Simulation summary

formula	space group	case	theory	remark	result
atomic Ti overlayer on the Al-terminated γ-TiAl(110) surface	-	lateral cell area: 1.37 nm²	rev-vdW-DF2	lies above a mixture of thinner and denser layers in rev-vdW-DF2	work function (4.4 per nm²) 3.67 eV; mean Bader charge per adsorbate (4.4 per nm²) 0.42 e; work function (11.7 per nm²) 3.62 eV; mean Bader charge per adsorbate (11.7 per nm²) 0.26 e; work function (13.1 per nm²) 3.69 eV; work function (16.1 per nm²) 3.56 eV
Cu/1H-NbS2 monolayer with one upper-face S monovacancy (one Cu atom, no substrate)	-	at its adsorption site for approach from above, sheet supercell of 47 atoms	rev-vdW-DF2	-	work function (on the atom's side) 6.01 eV
pseudomorphic Ni overlayer on Re(0001)	-	3-layer film	r2SCAN+rVV10	-	work function 4.38 eV; shortest distance from the first layer to substrate Re 2.57 Å; Bader charge per atom of the first layer -0.09 e; magnitude of the top layer's Hirshfeld spin moment per atom 0.91 μB; top layer's d-band centre relative to the Fermi level -1.56 eV
clean (110) surface of molybdenum	-	inhibitor layer of 1,2,4-triazole (bound by triazole → C2H3N3*), 1.54 nm² surface unit cell, packing density 0.7 molecules/nm²	r2SCAN+rVV10	-	work function 4.41 eV
bare W(110)	-	full inhibitor layer of C6H6 (bound by C6H6 → C6H5* + ½ H2), 1.48 nm² cell, 2.7 molecules per nm²	r2SCAN+rVV10	-	work function 3.51 eV
tetragonal titanium trialuminide	I4/mmm	freestanding 0.44 nm thick membrane with (101) surface orientation, made, D022 structure, 5 atomic layers, both faces Al-terminated and cut 0.87 Å above the next Al layer	PBEsol on rescaled r2SCAN geometries	this method missed its lab check on elements' work functions	work function 3.98 eV
pseudomorphic Ta on bare θ-TaN(0001), ending in Ta	-	2-layer film	r2SCAN+rVV10	the slab's magnetism may be an artefact	work function 5.08 eV; shortest distance from the first layer to substrate Ta 2.85 Å; Bader charge per atom of the first layer 0.13 e; magnitude of the top layer's Hirshfeld spin moment per atom 0.07 μB; top layer's d-band centre relative to the Fermi level 1.23 eV
Al(110) slab, initially bare, with Br surface coverage of 13.3 atoms per square nanometre	-	A = 0.90 nm² per surface cell	r2SCAN+rVV10	a rebuilt layer, which a real surface needn't reach; this method missed its lab check on level shifts	work function 5.56 eV; change in work function from the unmodified surface 1.38 eV